Calculated properties

a shorted capacitor of polar (Pca21) Hf0.5Zr0.5O2 (001) between Mo(110) electrodes, 8 cation planes thick, ordered alloy, bcc Mo strained to fit the film, single domain, polarization counted from cubic fluorite, with Si in place of all the outermost cations at its top interface by TASK on r²SCAN+rVV10 geometries (remark: not checked against measurements; an interface reacted) -> shift in the average of the top and bottom electron barriers on switching the polarization from down to up -0.37 eV
W/o-Hf0.5Zr0.5O2/W stack in short circuit ((001)-oriented Pca2_1 film, (110)-oriented metal), 8 cation planes thick, ordered alloy, bcc W strained to fit the film, abrupt single-domain model, polarization counted from cubic fluorite, with 1/2 O added and 1/2 H added for each outermost cation at its top interface by LDA on r²SCAN+rVV10 geometries (remark: not checked against measurements) -> shift in the average of the top and bottom electron barriers on switching the polarization from down to up -0.17 eV